Calculated properties

reaction Mo(CH2CHCH2)Cp(CO)2* + O* → Mo(cyclo[CCHCHCHCH])(CH2CHCH2)(CO)2* + OH* on Mo(321) precovered with 10.8 O per nm², periodic surface cell of 1.67 square nanometres by harmonic transition-state theory on r²SCAN+rVV10//rev-vdW-DF2 (remark: the same calculation in rev-vdW-DF2 missed its lab check on clean surfaces' barriers; an adsorbed state may be short-lived; it may split as it lands; may be too fast, as any rise to the separated fragments isn't counted) -> log10 of the forward rate coefficient in s⁻¹ per surface site at 200 °C, for unit coverages of the reactants -5.9, log10 of the forward rate coefficient in s⁻¹ per surface site at 300 °C, for unit coverages of the reactants -2.7, log10 of the forward rate coefficient in s⁻¹ per surface site at 400 °C, for unit coverages of the reactants -0.4
decomposition of adsorbed Cu(CH3C(O)CHC(CH2)O) to Cu* plus CH3C(O)CHC(CH2)O* on the θ-CuAl2(101) surface terminated by Al and Cu by harmonic transition-state theory on RPBE//rev-vdW-DF2 (remark: no saddle, as the path falls straight to the products) -> log10 k_fwd (s⁻¹) at 200 °C 11.4, log10 k_fwd (s⁻¹) at 300 °C 11.6, log10 k_fwd (s⁻¹) at 400 °C 11.8, log10(k_rev/s⁻¹) at 300 °C, per site at unit coverages 9.2
the reaction N2H4* → 2 NH2* on Ru(10-15) precovered with 1.2 chd per nm², 1.69 nm² cell, chd: 1,3-cyclohexadiene by harmonic transition-state theory on r²SCAN+rVV10//rev-vdW-DF2 (remark: the same calculation in rev-vdW-DF2 missed its lab check on clean surfaces' barriers) -> log10 k_fwd (s⁻¹) at 200 °C 10.6, log10 k_fwd (s⁻¹) at 300 °C 11.1, log10 k_fwd (s⁻¹) at 400 °C 11.5, log10(k_rev/s⁻¹) at 300 °C, per site at unit coverages -13.0
reaction Al(C2H5)(EtCp)* → Al(EtCp)* + C2H5* on Al-terminated Ni2Al3(10-11) by harmonic transition-state theory on rev-vdW-DF2 (remark: this method missed its lab check on barriers; an adsorbate's ring lies on the surface, and has nearly left its metal; the barrier may be too low, as DFT didn't follow the whole path; the barrier may be far too high, as the path may not begin at the reactant's lowest pose) -> log10 k_fwd (s⁻¹) at 200 °C 7.0, log10 k_fwd (s⁻¹) at 300 °C 8.1, log10 k_fwd (s⁻¹) at 400 °C 8.9
HfBr* + H* ⟶ Hf* + HBr* over the Si termination of HfSi(210) (axes b < c < a) by harmonic transition-state theory on rev-vdW-DF2 (remark: this method missed its lab check on barriers; no saddle, and the path may rise further) -> log10 of the forward rate coefficient in s⁻¹ per surface site at 200 °C, for unit coverages of the reactants -13.9, log10 of the forward rate coefficient in s⁻¹ per surface site at 300 °C, for unit coverages of the reactants -8.9, log10 of the forward rate coefficient in s⁻¹ per surface site at 400 °C, for unit coverages of the reactants -5.4, log10(k_rev/s⁻¹) at 300 °C, per site at unit coverages 11.8
cleavage of iodine from surface-bound MoOI, with MoO and I both staying adsorbed, on Mo5Si3(110) terminated by silicon by harmonic transition-state theory on optB88-vdW//rev-vdW-DF2 (remark: the same calculation in rev-vdW-DF2 missed its lab check on barriers) -> log10 k_fwd (s⁻¹) at 200 °C -3.1, log10 k_fwd (s⁻¹) at 300 °C -0.2, log10 k_fwd (s⁻¹) at 400 °C 1.8, log10(k_rev/s⁻¹) at 300 °C, per site at unit coverages 1.7
the reaction IrCp(CO)2* + O* → Ir(CO)2* + cyclo[CH(O)CHCHCHCH]* on Ir(111) by harmonic transition-state theory on rev-vdW-DF2 (remark: this method missed its lab check on barriers; an adsorbate's ring lies on the surface, and has nearly left its metal; the saddle is only one stage's, and another may be higher; DFT didn't follow the whole path) -> log10 of the forward rate coefficient in s⁻¹ per surface site at 200 °C, for unit coverages of the reactants -2.3, log10 of the forward rate coefficient in s⁻¹ per surface site at 300 °C, for unit coverages of the reactants 0.5, log10 of the forward rate coefficient in s⁻¹ per surface site at 400 °C, for unit coverages of the reactants 2.4
cleavage of hydrogen from surface-bound CH3CHCHC(CH3)O, with CH3CCHC(CH3)O and H both staying adsorbed, on NiAl(100) terminated by aluminum by harmonic transition-state theory on optB88-vdW//rev-vdW-DF2 (remark: the same calculation in rev-vdW-DF2 missed its lab check on barriers) -> log10 k_fwd (s⁻¹) at 200 °C 2.3, log10 k_fwd (s⁻¹) at 300 °C 4.3, log10 k_fwd (s⁻¹) at 400 °C 5.7, log10(k_rev/s⁻¹) at 300 °C, per site at unit coverages 2.6, log10 of the reaction probability per gas-surface collision at 300 °C 0.0
elementary step Ta(CH3)3Cl2* → Ta(CH3)3Cl* + Cl* on the Si termination of TaSi2(10-12) at 17.7 nm⁻² Ta precoverage, periodic surface cell of 1.53 square nanometres by harmonic transition-state theory on RPBE//rev-vdW-DF2 (remark: the surface itself rearranges; it may split as it lands; the layer has a lower arrangement that the search missed; the barrier may be far too high, as the path may not begin at the reactant's lowest pose; may be too fast, as any rise to the separated fragments isn't counted) -> log10 k_fwd (s⁻¹) at 200 °C 4.9, log10 k_fwd (s⁻¹) at 300 °C 6.3, log10 k_fwd (s⁻¹) at 400 °C 7.2
CH3CH2OH* dissociation to CH3CH2O* + H* on PF3/Rh(111) with 3.0 PF3 species/nm², periodic surface cell of 1.01 square nanometres by harmonic transition-state theory on rev-vdW-DF2 (remark: this method missed its lab check on clean surfaces' barriers) -> log10 k_fwd (s⁻¹) at 200 °C 6.4, log10 k_fwd (s⁻¹) at 300 °C 7.6, log10 k_fwd (s⁻¹) at 400 °C 8.4, log10(k_rev/s⁻¹) at 300 °C, per site at unit coverages 5.3
SiCl4* scission to SiCl3* + Cl* on Si-terminated CoSi2 (111) precovered by 9.0 Cl nm⁻², periodic surface cell of 1.12 square nanometres by harmonic transition-state theory on rev-vdW-DF2 (remark: this method missed its lab check on clean surfaces' barriers; the surface itself rearranges; the barrier may be too high, as the path starts above the reactants' lowest state; the saddle has no imaginary mode on a rigid slab; the layer rearranges into a higher form than its reference, and a lower one may exist; may include a further rebuilding of the surface; the saddle is mainly another motion than the bond's breaking; may be too fast, as any rise to the separated fragments isn't counted) -> log10 k_fwd (s⁻¹) at 200 °C -22.5, log10 k_fwd (s⁻¹) at 300 °C -16.5, log10 k_fwd (s⁻¹) at 400 °C -12.3
Br loss from SiBr3CH3* to give SiBr2CH3* and Br* on the Si-terminated (10-11) facet of hexagonal-phase MoSi2 by harmonic transition-state theory on optB88-vdW//rev-vdW-DF2 (remark: the same calculation in rev-vdW-DF2 missed its lab check on barriers; the surface itself rearranges) -> log10 k_fwd (s⁻¹) at 200 °C 4.5, log10 k_fwd (s⁻¹) at 300 °C 5.9, log10 k_fwd (s⁻¹) at 400 °C 6.9, log10(k_rev/s⁻¹) at 300 °C, per site at unit coverages -1.1, log10 of the reaction probability per gas-surface collision at 300 °C -5.5
reaction Zr(N(CH3)2)4* → Zr(CH3NCH2)(N(CH3)2)3* + H* on Al-terminated D023-ZrAl3(110) by harmonic transition-state theory on rev-vdW-DF2 (remark: this method missed its lab check on barriers; the barrier may be too low, as DFT didn't follow the whole path) -> log10 k_fwd (s⁻¹) at 200 °C 6.2, log10 k_fwd (s⁻¹) at 300 °C 7.4, log10 k_fwd (s⁻¹) at 400 °C 8.2, log10(k_rev/s⁻¹) at 300 °C, per site at unit coverages 3.6, log10 of the reaction probability per gas-surface collision at 300 °C 0.0
reaction Hf(CH3OH)(MeCp)2(NH2)* → Hf(MeCp)2(NH2)* + CH3OH* on Hf/N-terminated HfN(100) by harmonic transition-state theory on r²SCAN+rVV10//rev-vdW-DF2 (remark: the same calculation in rev-vdW-DF2 missed its lab check on barriers) -> log10 k_fwd (s⁻¹) at 200 °C 7.3, log10 k_fwd (s⁻¹) at 300 °C 8.4, log10 k_fwd (s⁻¹) at 400 °C 9.1, log10(k_rev/s⁻¹) at 300 °C, per site at unit coverages 4.8
the reaction SiH2Cl2* → SiHCl2* + H* on Si-terminated C54-TiSi2(111) precovered with 3.9 (Cp) per nm², 1.82 nm² cell by harmonic transition-state theory on rev-vdW-DF2 (remark: this method missed its lab check on clean surfaces' barriers; the layer has a lower arrangement that the search missed; the barrier may be too high, as the path starts above the reactants' lowest state; the surface itself rearranges; the layer rearranges into a higher form than its reference, and a lower one may exist; the saddle is mainly another motion than the bond's breaking) -> log10 k_fwd (s⁻¹) at 200 °C 0.8, log10 k_fwd (s⁻¹) at 300 °C 2.6, log10 k_fwd (s⁻¹) at 400 °C 3.8, log10 of the unblocked reaction probability per gas-surface encounter at 300 °C (no blocking by the layer) -10.5
dissociation of adsorbed AlH2(dmap) into adsorbed AlH2 and adsorbed dmap on Ni(111), dmap: 1-dimethylamino-2-propoxide by harmonic transition-state theory on RPBE//rev-vdW-DF2 (remark: only an estimate, as no saddle converged; a reactant or product has no intact minimum; further bonds break past the saddle) -> log10 k_fwd (s⁻¹) at 200 °C -8.5, log10 k_fwd (s⁻¹) at 300 °C -4.8, log10 k_fwd (s⁻¹) at 400 °C -2.2, log10 of the reaction probability per gas-surface collision at 300 °C -16.6